## Ru(0001) (clean) vs. a-HfO2 (6.7 OH nm⁻²), initial uptake of tetrakis(dimethylamido)hafnium after the inhibitor butanal (100 Pa; a layer with a one-molecule gap in each cell wherever it stays), precursor at 10 Pa
transition-state theory on rev-vdW-DF2//r²SCAN+rVV10 (no better than guessing on published processes) results
remark: this method missed its lab check on sticking probabilities; first steps on ideal surfaces, not a film's selectivity; one patch of a glass that a learned potential made; the limits are for a further step that takes 1 s or no time; this approach missed its lab check on selectivity; uptake on HfO2 is rough; uptake on Ru(0001) may be too high
lower bound on the orders of magnitude by which uptake is faster on Ru(0001) than on HfO2 at 150 °C: -7.6
lower bound on the orders of magnitude by which uptake is faster on Ru(0001) than on HfO2 at 250 °C: -8.2
lower bound on the orders of magnitude by which uptake is faster on Ru(0001) than on HfO2 at 350 °C: -8.4
log10(uptake rate on Ru(0001) / uptake rate on HfO2) at 150 °C, upper limit: -3.6
log10(uptake rate on Ru(0001) / uptake rate on HfO2) at 250 °C, upper limit: -4.9
log10(uptake rate on Ru(0001) / uptake rate on HfO2) at 350 °C, upper limit: -5.6